First-principles data

Within PBE0-D3(BJ)//ωB97X-D3(BJ), the gas-phase dissociative electron attachment e⁻ + PMe2(NHtBu) → PMe2 + NHtBu⁻ (remark: not checked against measurements) is found to have a minimum energy thermochemically required for the reaction at 0 K of 2.49 eV.
the gas-phase ion-pair formation e⁻ + MoO2(NMe2) → MoO(NMe2)⁺ + O⁻ + e⁻ was studied in r2SCAN-D4//ωB97X-D3(BJ) (remark: not checked against measurements), where its minimum energy thermochemically required for the reaction at 0 K equals 12.60 eV.
ReO(g) + e⁻ → Re(g) + O⁻(g) was studied in B2GP-PLYP-D3(BJ)//ωB97X-D3(BJ) (remark: not checked against measurements; a ground state's spin is unsure; lacks the spin-orbit correction), where its minimum energy thermochemically required for the reaction at 0 K equals 3.70 eV.
Within ωB97M-V//ωB97X-D3(BJ), the gas-phase DI channel e⁻ + ReO$_2$H → 2e⁻ + Re(O)H⁺ + O (remark: not checked against measurements; a ground state's spin is unsure) is found to have a minimum energy thermochemically required for the reaction at 0 K of 15.21 eV.
gas-phase formation of the bare Mg⁺ ion via e⁻ + Mg(O$_2$CH) → Mg⁺ + O$_2$CH + 2e⁻ was studied in ωB97M-V//ωB97X-D3(BJ) (remark: not checked against measurements), where its minimum energy thermochemically required for the reaction at 0 K equals 11.22 eV.
Within CCSD(T)//ωB97X-D3(BJ), F atom elimination from TiF$_2$ upon gas-phase electron capture to leave the TiF⁻ anion (remark: not checked against measurements) is found to have a minimum energy thermochemically required for the reaction at 0 K of 5.50 eV.
Within PBE0-D3(BJ)//ωB97X-D3(BJ), the gas-phase dissociative electron attachment e⁻ + AlH(PH3) → Al(PH3) + H⁻ (remark: not checked against measurements) is found to have a minimum energy thermochemically required for the reaction at 0 K of 2.21 eV.
the gas-phase dissociative ionization e⁻ + SiMe3(nPr) → SiMe2(nPr)⁺ + CH3 + 2 e⁻ was studied in PBE0-D3(BJ)//ωB97X-D3(BJ) (remark: not checked against measurements), where its minimum energy thermochemically required for the reaction at 0 K equals 9.82 eV.
Within B2GP-PLYP-D3(BJ)//ωB97X-D3(BJ), the gas-phase dissociative ionization e⁻ + AuCl(CO) → Au(CO) + Cl⁺ + 2 e⁻ (remark: not checked against measurements) is found to have a minimum energy thermochemically required for the reaction at 0 K of 17.52 eV.
the gas-phase dissociative electron attachment e⁻ + TaCl5(PMe3) → TaCl4(PMe3) + Cl⁻ was studied in r2SCAN-D4//ωB97X-D3(BJ) (remark: not checked against measurements), where its minimum energy thermochemically required for the reaction at 0 K equals 0.28 eV.
Within B2GP-PLYP-D3(BJ)//ωB97X-D3(BJ), the electron-induced loss of a singly charged oxygen cation from gas-phase MoOF leaving neutral MoF and 2 free electrons (remark: not checked against measurements) is found to have a minimum energy thermochemically required for the reaction at 0 K of 20.32 eV.
Within B2GP-PLYP-D3(BJ)//ωB97X-D3(BJ), O atom elimination from VOCl$_2$ upon gas-phase electron capture to leave the VCl$_2$⁻ anion (remark: not checked against measurements) is found to have a minimum energy thermochemically required for the reaction at 0 K of 4.62 eV.
the electron-induced loss of a singly charged bromine cation from gas-phase MoCl$_4$Br leaving neutral MoCl$_4$ and 2 free electrons was studied in r2SCAN-D4//ωB97X-D3(BJ) (remark: not checked against measurements), where its minimum energy thermochemically required for the reaction at 0 K equals 13.32 eV.
the gas-phase ion-pair formation e⁻ + InMe2(vinyl) → InMe(vinyl)⁺ + CH3⁻ + e⁻ was studied in CCSD(T)//ωB97X-D3(BJ) (remark: not checked against measurements), where its minimum energy thermochemically required for the reaction at 0 K equals 8.62 eV.
Within B2GP-PLYP-D3(BJ)//ωB97X-D3(BJ), the gas-phase ion-pair process e⁻ + P(SH)$_2$ → P(SH)⁺ + SH⁻ + e⁻ (remark: not checked against measurements) is found to have a minimum energy thermochemically required for the reaction at 0 K of 8.77 eV.
the gas-phase dissociative electron attachment e⁻ + SiMeF → SiMe + F⁻ was studied in r2SCAN-D4//ωB97X-D3(BJ) (remark: not checked against measurements), where its minimum energy thermochemically required for the reaction at 0 K equals 2.92 eV.
Within r2SCAN-D4//ωB97X-D3(BJ), the gas-phase dissociative electron attachment e⁻ + Cu(acac)(PF3) → Cu(acac)⁻ + PF3 (acac: acetylacetonato) (remark: not checked against measurements) is found to have a minimum energy thermochemically required for the reaction at 0 K of 1.31 eV.
the gas-phase dissociative ionization e⁻ + AlMe3(C2H4) → AlMe2(C2H4) + CH3⁺ + 2 e⁻ was studied in ωB97M-V//ωB97X-D3(BJ) (remark: not checked against measurements), where its minimum energy thermochemically required for the reaction at 0 K equals 12.46 eV.
the gas-phase DI channel e⁻ + IF$_6$ → 2e⁻ + IF$_5$⁺ + F was studied in B2GP-PLYP-D3(BJ)//ωB97X-D3(BJ) (remark: not checked against measurements), where its minimum energy thermochemically required for the reaction at 0 K equals 13.63 eV.
Within PBE0-D3(BJ)//ωB97X-D3(BJ), the gas-phase dissociative ionization e⁻ + TaCl(OMe) → Ta(OMe)⁺ + Cl + 2 e⁻ (remark: not checked against measurements; a ground state's spin is unsure) is found to have a minimum energy thermochemically required for the reaction at 0 K of 11.76 eV.
Within B2GP-PLYP-D3(BJ)//ωB97X-D3(BJ), the gas-phase EI fragmentation pathway SiCl(NH$_2$)$_3$ + e⁻ → [SiCl(NH$_2$)$_2$]⁺ + NH$_2$ + 2e⁻ (remark: not checked against measurements) is found to have a minimum energy thermochemically required for the reaction at 0 K of 10.84 eV.
the gas-phase ion-pair formation e⁻ + Mo(EtCp)(NO) → Mo(EtCp)⁺ (rearranged) + NO⁻ + e⁻ was studied in PBE0-D3(BJ)//ωB97X-D3(BJ) (remark: not checked against measurements; a ground state's spin is unsure), where its minimum energy thermochemically required for the reaction at 0 K equals 8.95 eV.
Within ωB97M-V//ωB97X-D3(BJ), ion-pair production in the gas phase (e + SiFBr$_3$ → SiBr$_3$⁺ + F⁻ + e) (remark: not checked against measurements) is found to have a minimum energy thermochemically required for the reaction at 0 K of 10.63 eV.
the gas-phase ion-pair formation e⁻ + SiH2(OEt)2 → SiH(OEt)2⁺ + H⁻ + e⁻ was studied in PBE0-D3(BJ)//ωB97X-D3(BJ) (remark: not checked against measurements), where its minimum energy thermochemically required for the reaction at 0 K equals 9.48 eV.